DFT results

A surface O atom (bonded to H and Si, and to In of the adsorbate; donating an H bond to O; 0.1 Å below the adsorbate-free surface's top heavy atom) beside intact adsorbed InBr3 on hydroxylated α-cristobalite SiO2(101) (single silanols, 4.9 OH/nm²) (coverage 0.61 per nm²) was studied in r2SCAN+rVV10, where its d(O–H) equals 0.98 angstrom, its d(O–Si) equals 1.67 angstrom, its oxygen–indium bond distance to the adsorbate equals 2.23 angstrom and its H···O distance of the donated hydrogen bond equals 2.06 angstrom.

Within HSE06 ΔSCF on r2SCAN+rVV10 geometries, a surface Hf atom (bonded to 5 O and N, and to C of the adsorbate; 1.3 Å below the adsorbate-free surface's top heavy atom) beside intact adsorbed CO on amino-functionalized (001) facet of monoclinic-phase HfO2, carrying 3.8 NH2 bridges and 3.8 OH bridges per nm² (coverage 0.95 per nm²) (remark: its lab check passed, but had no case like this; the surface is metastable, as it has a lower form; its calibration, in a metal, may not carry over; less sure for a transition metal in a compound) is found to have an EB(Hf 4f7/2) (adsorbate-free surface E_vac = 0, calibrated to one experimental line) of 20.59 eV.